DFT results

Task: estimate the optB88-vdW//r²SCAN+rVV10 result for a full inhibitor layer of phenol (bound by phenol → C6H5O* + H*, opening a bond of the surface) on methyl-terminated amorphous SiO2 with residual OH (2.8 Si-CH3 and 1.4 OH per nm²), a model of SiOCH (1.45 nm² cell, 3.4 molecules per nm²) (remark: r2SCAN+rVV10 missed its lab check on layers' densities and losses; one patch of a glass that a learned potential made; the layer with a gap isn't in its best packing; the slab may have a lower form; this layer may not form).
Answer: reaction energy for re-adsorption of the most weakly bound molecule -1.98 eV